Simulation summary

1. NbAu8 in No. 139: r2SCAN theoretical band gap 0.00 eV
2. Cu2ScTe3 in No. 12: HSE06 theoretical band gap 0.00 eV
3. Ca2AuSb in No. 123: HSE06 theoretical band gap 0.00 eV
4. ZnSnGe2Cl8 in No. 2: r2SCAN+rVV10 theoretical band gap 3.19 eV
5. Li2CaUCl8 in No. 2: HSE06 theoretical band gap 3.28 eV
6. CrSnS2 in No. 11: HSE06 theoretical band gap 0.00 eV
7. Li2CeAs2 in P-3m1: HSE06 theoretical band gap 1.19 eV
8. C12H10Cl3P in No. 15: HSE06 theoretical band gap 4.53 eV